1. Ga$_{2}$Sc [I4$_{1}$/amd, no. 141]: DFT (r2SCAN) product of resistivity and electron mean free path along the least favourable axis 27.8 ×10⁻¹⁶ Ω m²
2. Y$_{4}$GeS$_{3}$ [I4/mmm, no. 139]: DFT (r2SCAN) product of resistivity and electron mean free path along the least favourable axis 20.2 ×10⁻¹⁶ Ω m²
3. AlMgY [Imma, no. 74]: DFT (r2SCAN) product of resistivity and electron mean free path along the least favourable axis 17.5 ×10⁻¹⁶ Ω m²
4. Ir$_{5}$Rh [P4/mmm, no. 123]: DFT (r2SCAN) product of resistivity and electron mean free path along the least favourable axis 4.89 ×10⁻¹⁶ Ω m²
5. PbTl$_{2}$Sr$_{3}$ [Cmmm, no. 65]: DFT (r2SCAN) product of resistivity and electron mean free path along the least favourable axis 21.1 ×10⁻¹⁶ Ω m²
6. Ga$_{2}$IrY$_{2}$ [C2/m, no. 12]: DFT (r2SCAN) product of resistivity and electron mean free path along the least favourable axis 44.5 ×10⁻¹⁶ Ω m²
7. GaZrSb [Fdd2, no. 43]: DFT (r2SCAN) product of resistivity and electron mean free path along the least favourable axis 20.1 ×10⁻¹⁶ Ω m²
8. SnGaCoLa$_{2}$ [P4/mmm, no. 123]: DFT (r2SCAN) product of resistivity and electron mean free path along the least favourable axis 28.4 ×10⁻¹⁶ Ω m²
9. Ga$_{4}$Cu$_{2}$Pd$_{3}$ [C2/m, no. 12]: DFT (r2SCAN) product of resistivity and electron mean free path along the least favourable axis 15.8 ×10⁻¹⁶ Ω m²
10. Bi$_{2}$AuBa$_{4}$ [R-3m, no. 166]: r²SCAN+rVV10 product of resistivity and electron mean free path along the least favourable axis 41.4 ×10⁻¹⁶ Ω m²
11. GdZnGa [P63/mmc]: DFT (r2SCAN) product of resistivity and electron mean free path along the least favourable axis 19.9 ×10⁻¹⁶ Ω m², degree of transport spin polarisation 3 %
12. SmFe2Ge2 [I4/mmm, #139]: DFT (r2SCAN) product of resistivity and electron mean free path along the least favourable axis 20.2 ×10⁻¹⁶ Ω m², degree of transport spin polarisation 63 %
13. Sc3IrC4 [C2/m]: DFT (r2SCAN) product of resistivity and electron mean free path along the least favourable axis 98.2 ×10⁻¹⁶ Ω m²
14. Bi$_{3}$La [I4/mmm, no. 139]: r²SCAN+rVV10 product of resistivity and electron mean free path along the least favourable axis 14.0 ×10⁻¹⁶ Ω m²
15. Sn$_{2}$In$_{2}$Rh$_{3}$ [R-3m, no. 166]: DFT (r2SCAN) product of resistivity and electron mean free path along the least favourable axis 38.2 ×10⁻¹⁶ Ω m²
16. Au$_{14}$PdAs [Amm2, no. 38]: DFT (r2SCAN) product of resistivity and electron mean free path along the least favourable axis 17.9 ×10⁻¹⁶ Ω m²